DFT results

- monoclinic β-Ga₂O₃ (C2/m) with 4.17% of the Ga atoms replaced by W (1.6×10²¹ cm⁻³), neutral dopant in a periodic supercell, site coordinated by 6 O, undoped r2SCAN lattice parameters, C_s site symmetry, without SOC: LAK on r2SCAN geometries (remark: not checked against measurements; dopant states pin the Fermi level, so the carrier count is an estimate) mean energy of the majority-spin W d level in the conduction band (above the valence band edge) 3.52 eV, bottom of the majority-spin W d level in the conduction band (above the valence band edge) 3.43 eV, top of the majority-spin W d level in the conduction band (above the valence band edge) 3.60 eV, filling of the majority-spin W d level in the conduction band 96 %, share on W of the majority-spin W d level in the conduction band 78 %